formula; symmetry; method; result
NbCr2C2; R-3m; DFT-LDA; V/N 10.1 Å³ per atom
trigonal Ta2 W7; P-3m1, trigonal; r2SCAN meta-GGA; near-Fermi-level density of states (DOS, window half-width ≈ 0.2 eV) 0.322 states/eV per atom